According to PBE+D4, Zn3Cd2MgO6 [No. 5] (remark: doubtful: it includes the strain energy of another functional's geometry) has an energy of mixing from MgZnO2 and CdZnO2 in the P-4m2 structure of 5.084 meV/atom.